Formula	Case	Theory	Remark	Result
pristine NiAl (110) facet	surface Al atom (bonded to 6 Ni and 2 Al, and to N of the adsorbate; 0.2 Å above the adsorbate-free surface's top heavy atom) beside intact adsorbed HNEtMe, θ = 1.08 nm⁻²	r2SCAN ΔSCF on r2SCAN+rVV10 geometries	its lab check passed, but had no case like this	Al 2p3/2 binding energy shift relative to the substrate peak 0.29 eV; initial-state contribution to the Al 2p3/2 core-level shift relative to the substrate peak 0.41 eV; final-state contribution to the Al 2p3/2 core-level shift relative to the substrate peak -0.12 eV
bare alpha-Al2O3 (0001)	surface Al atom (bonded to 6 O; 0.7 Å below the adsorbate-free surface's top heavy atom) beside the adsorbed product of the step SiMe3(NMe2) → SiMe3* + NMe2*, θ = 0.73 nm⁻²	HSE06 ΔSCF on r2SCAN+rVV10 geometries	its lab check passed, but had no case like this; the product may have lower forms	Al 2p3/2 binding energy shift relative to the substrate peak -0.11 eV
bare RuAl(110)	surface Al atom (bonded to 6 Ru and 2 Al, and to O of the adsorbate; level with the adsorbate-free surface's top heavy atom) beside reacted MoO2Cl2 (split into Cl2MoO (on Al and Ru) and O (on Al and Ru)), coverage 1.00 per nm²	RPBE ΔSCF on r2SCAN+rVV10 geometries	its lab check passed, but had no case like this; other products may be lower	Al 2p3/2 binding energy shift relative to the substrate peak 0.43 eV
AlN(10-10), with one OH on each top Al and one H on each top N	surface Al atom (bonded to 4 N; 2.6 Å below the surface's top heavy atom; one of 6 alike)	PBEsol ΔSCF on r2SCAN+rVV10 geometries	its lab check passed, but had no case like this; the surface is metastable, as it has a lower form	Al 2p3/2 binding energy shift relative to the substrate peak 0.19 eV